Calculated properties

[DFT (PBEsol)] boron subarsenide (B6As), Te_As defect, 1 out of 4: ΔE_sub = 2.9 eV
[DFT (PBEsol)] NbPt2Si3 [Pmc21], Ta substituting for Nb, 1 in 4: ΔE_sub = 0.3 eV
[r2SCAN meta-GGA] α-Al2O3 [R-3c], N_O defect, 1 out of 24 (remark: doubtful: it includes the strain energy of another functional's geometry): ΔE_sub = 5.6 eV
[PBE+D3(BJ)] VSe2 [P-3m1], Sb_Se defect, +1.5% (0001) epitaxial strain, dopant fraction 1/16: ΔE_sub = 1.1 eV